Computed values

[r2SCAN] Ti3Rh [Immm]: states at the Fermi level = 0.85 per eV per atom
[r2SCAN+rVV10] CaIn2As2 [R-3m]: hole mass (in the ab plane) = 0.72 m_e, hole mass (along c) = 0.048 m_e
[r2SCAN] SrBiO3 [C2/m]: mean Bader charge (Sr) = 1.64 e, mean Bader charge (Bi) = 2.25 e, mean Bader charge (O) = -1.30 e
[r2SCAN] La3Fe2Sn4 [C2/m]: elastic constant (C46) = 2.5 GPa